DFT results

B2AlN3 in No. 156, Si replacing B (Si_B) (site 2 of 4), dopant: Si, 25%
functional: GGA-PBEsol
remark: doubtful
net spin magnetic moment per cell: 0.341 Bohr magnetons
max. atomic spin moment ms: 0.040 Bohr magnetons

Bi3Sb3Se5S4, 2D sheet
functional: HSE
IP: 6.09 eV

Sc2InN3 in Immm, Pb substituting for Sc, 1 in 10
functional: LDA
remark: doubtful: it includes the strain energy of another functional's geometry
substitution energy: 7.33 eV

Co2Cu2Al in I4/mmm
functional: GGA-PBE
cell length a: 2.831 angstrom
unit-cell parameter c: 14.54 angstrom
mass density: 7.753 g/cm^3
average nearest-neighbour interatomic distance: 2.464 angstrom
shortest interatomic distance: 2.455 angstrom